First-principles data

bare NiSi(010), in the setting Pnma, whose b is the shortest axis, surface Ni atom (bonded to 5 Si, and to Se of the adsorbate; level with the adsorbate-free surface's top heavy atom) beside reacted H2Se (split into Se (on Ni and Si) and 2 × H (on Si)), coverage 0.89 per nm² by r2SCAN ΔSCF on r2SCAN+rVV10 geometries (remark: its lab check passed, but had no case like this; the thin slab distorts; the surface is metastable, as it has a lower form; other products may be lower) -> Ni 2p3/2 BE shift from the substrate signal -0.69 eV, Ni 2p3/2 BE shift from the substrate line (initial-state part only) -0.47 eV, Ni 2p3/2 XPS shift due to final-state effects, measured from the substrate's own peak -0.22 eV